First-principles data

Formula  Case  Theory  Remark  Result
interfacial carbon interstitial in coincidence-matched tetragonal WSi₂(110)/3C-SiC(111) with the SiC slab terminated by Si  one solute atom per 0.71 nm², matched at 4:9 surface cells, rotated by 0.2°, SiC strained by -1.7% and -2.5%  r2SCAN meta-GGA  this method missed its lab check; an idealized interface, with no sites tried inside the SiC  Rice-Wang change in the work of separation per solute atom (negative if embrittling) (solute on the WSi2 fracture surface) 0.01 eV; change in the work of separation per area (solute on the WSi2 fracture surface) 0.00 J/m²
nickel substituted for cobalt at the Σ11 (113)[11̄0] symmetrical tilt grain boundary in fluorite-structured CoSi₂  one solute atom per 0.94 nm²  DFT (PBEsol)  not checked against measurements; the fracture surfaces are metastable  Rice-Wang change in the work of separation per solute atom (negative if embrittling) (solute at its most stable site on either fracture surface) -0.43 eV
F at the Σ19 (116)[1-10] symmetric tilt grain boundary in bcc Mo  one solute atom per 0.61 nm²  r2SCAN meta-GGA  only its sign was checked against measurements  Rice-Wang change in the work of separation per solute atom (negative if embrittling) (solute at its most stable site on either fracture surface) -2.57 eV; change in the work of separation per area (solute at its most stable site on either fracture surface) -0.67 J/m²
S at the coherent interface of Cu(111) with two sheets of h-BN  one solute atom per 0.66 nm², matched at 1:1 surface cells, rotated by 0°, BN strained by 0.7% and 0.7%  RPBE+D4  the same calculation in r2SCAN missed its lab check; an idealized interface, with no sites tried inside the BN  Rice-Wang change in the work of separation per solute atom (negative if embrittling) (solute on the Cu fracture surface) -0.45 eV
substitutional P on the Al site at the Σ3 (111)[11̄0] symmetric tilt grain boundary of CsCl-type RuAl  one solute atom per 0.62 nm²  DFT (PBEsol)  not checked against measurements; the fracture surfaces are metastable  Rice-Wang change in the work of separation per solute atom (negative if embrittling) (solute at its most stable site on either fracture surface) -1.07 eV
S substituting for Si at the coincidence interface of Si-terminated CoSi2(111) with bcc Ta(110)  one solute atom per 1.22 nm², matched at 5:8 surface cells, rotated by 24.7°, Ta strained by 0.5% and -1.5%  r2SCAN meta-GGA  this method missed its lab check; an idealized interface, with no sites tried inside the Ta; the conductor would break within itself first  Rice-Wang change in the work of separation per solute atom (negative if embrittling) (solute on the Ta fracture surface) -2.19 eV; change in the work of separation per area (solute on the Ta fracture surface) -0.29 J/m²
Mn at the Σ11 (332)[1-10] symmetric tilt grain boundary in fcc Cu  one solute atom per 1.20 nm²  r2SCAN meta-GGA  only its sign was checked against measurements  Rice-Wang change in the work of separation per solute atom (negative if embrittling) (solute at its most stable site on either fracture surface) 0.08 eV; change in the work of separation per area (solute at its most stable site on either fracture surface) 0.01 J/m²
sulfur on Al sites in the RuAl(110) / Ti-terminated TiN(111) coincidence interface  one solute atom per 1.64 nm², matched at 13:21 surface cells, rotated by 11.3°, TiN strained by 1.7% and -1.2%  r2SCAN meta-GGA  this method missed its lab check; an idealized interface, with no sites tried inside the TiN; the conductor would break within itself first  Rice-Wang change in the work of separation per solute atom (negative if embrittling) (solute on the TiN fracture surface) -0.86 eV; change in the work of separation per area (solute on the TiN fracture surface) -0.08 J/m²
Rh (fcc) sigma-7 (321)[1̄11] symmetric tilt grain boundary with S solute  one solute atom per 0.81 nm²  RPBE  only its sign in r2SCAN was checked against measurements; a lower, rearranged form isn't counted  Rice-Wang change in the work of separation per solute atom (negative if embrittling) (solute at its most stable site on either fracture surface) -1.94 eV
Al-for-Si substitution at the CSL interface of B20 CoSi(001) and TiN(111) (Ti-terminated)  one solute atom per 1.15 nm², matched at 6:15 surface cells, rotated by 0°, TiN strained by 1.5% and -2.4%  DFT (PBEsol)  the same calculation in r2SCAN missed its lab check; an idealized interface, with no sites tried inside the TiN; the interface was relaxed in a higher electronic state; the conductor would break within itself first  Rice-Wang change in the work of separation per solute atom (negative if embrittling) (solute on the TiN fracture surface) 2.75 eV
theta-phase CuAl₂, (112)[11̄0] symmetric tilt GB, W on Al site  one solute atom per 0.83 nm²  r2SCAN meta-GGA  not checked against measurements; the fracture surfaces are metastable  Rice-Wang change in the work of separation per solute atom (negative if embrittling) (solute left where the cleavage finds it) 1.76 eV; change in the work of separation per area (solute left where the cleavage finds it) 0.34 J/m²; free-surface segregation energy from a substitutional site in bulk CuAl2 (negative if bound) (solute left where the cleavage finds it) 1.11 eV
Mn substituting for Si at the coincidence interface of C54 TiSi2(001) with Si-terminated 3C-SiC(111)  one solute atom per 0.59 nm², matched at 3:7 surface cells, rotated by 10.7°, SiC strained by 1.6% and 1%, with a the shortest axis and c the longest  DFT (PBEsol)  the same calculation in r2SCAN missed its lab check; an idealized interface, with no sites tried inside the SiC; includes a transfer of charge that parted faces wouldn't have  Rice-Wang change in the work of separation per solute atom (negative if embrittling) (solute on the SiC fracture surface) 2.04 eV